Computed values

formula, space group, case, functional, result
FePdNi4, P-3m1, 1 + 1 superlattice, r²SCAN, electronic density of states near the Fermi level (within about 0.4 eV) 1.093 states/eV per atom; spin polarisation near the Fermi level -72.49 %; maximum spin magnetic moment on a single atom 3.078 μB
MgPd3Cu2, P-3m1, -, HSE06, electronic density of states near the Fermi level (within about 0.4 eV) 0.151 states/eV per atom
Sc2Ti2GaGe, P4/nmm, 2 + 2 superlattice, WC, electronic density of states near the Fermi level (within about 0.4 eV) 1.019 states/eV per atom
CoSeS, Pmn2_1, -, BEEF-vdW, electronic density of states near the Fermi level (within about 0.4 eV) 0.460 states/eV per atom; spin polarisation near the Fermi level 40.92 %; maximum spin magnetic moment on a single atom 0.954 μB
Au3InSb2, I4/mmm, -, HSE06, electronic density of states near the Fermi level (within about 0.4 eV) 0.343 states/eV per atom
Sr2MgGa7, P-4m2, -, mBEEF, electronic density of states near the Fermi level (within about 0.4 eV) 0.254 states/eV per atom
Ta4MoWFe2, P4/mmm, 1 + 1 superlattice, PBEsol, electronic density of states near the Fermi level (within about 0.4 eV) 0.726 states/eV per atom; spin polarisation near the Fermi level 16.65 %; maximum spin magnetic moment on a single atom 0.877 μB; μ_orb of the most magnetic element 0.057 μB; Hill-averaged shear modulus GH 83.36 GPa; Hill-averaged Young's modulus 224.4 GPa
CaIrPtSiGe, Pmm2, 1 + 1 superlattice, PBEsol, electronic density of states near the Fermi level (within about 0.4 eV) 0.366 states/eV per atom; frequency of the highest optical mode at Γ in the computed cell 402.2 cm⁻¹